{"formula": "trigonal In₂PN", "sg": "No. 156", "xc": "DFT (PBE)", "remark": "without LO-TO splitting", "top optical phonon [cm-1]": 468}
{"formula": "In3GaAl4O12", "sg": "R3", "xc": "DFT (PBEsol)", "lattice constant a [Å]": 5.082, "lattice constant c [Å]": 26.70, "density [g/cm³]": 5.958, "mean distance to the nearest neighbour [Å]": 1.922, "shortest distance from O to its first shell of neighbours [Å]": 1.872, "longest distance from O to its first shell of neighbours [Å]": 2.262}
{"formula": "orthorhombic MgCuP", "sg": "No. 62", "xc": "r2SCAN meta-GGA", "remark": "doubtful: it includes the strain energy of another functional's geometry", "energy of formation [eV/atom]": -0.51}
{"formula": "LiMgPdSn-type RuFeCoSi", "xc": "DFT (PBEsol)", "calculated band gap [eV]": 0.00}
{"formula": "orthorhombic Ga₂PAs", "sg": "No. 31", "experimental value": "GaP0.5As0.5 (alloy, F-43m): smallest direct gap = 2.04 eV (polycrystal, 1e+17 carriers per cm³, 300 K, electroreflectance)", "xc": "HSE06 hybrid DFT", "calculated smallest direct gap [eV]": 1.841}
{"formula": "monoclinic Co₄SiGe₃", "sg": "No. 8", "xc": "DFT (PBEsol)", "density of states within about 0.2 eV of the Fermi level [states/eV per atom]": 0.520}
{"formula": "tetragonal Ba₄Zr₃HfO₁₂", "sg": "No. 123", "xc": "MACE-MPA-0 (machine-learned potential)", "energy of formation [eV/atom]": -3.42}
{"formula": "trigonal Cu₂InGaO₄", "sg": "No. 164", "case": "+0.8% biaxial strain in the (10-10) plane", "xc": "PET-OMat-S (machine-learned potential)", "lowest optical phonon at the zone centre (negative if imaginary) [cm⁻¹]": 40.57}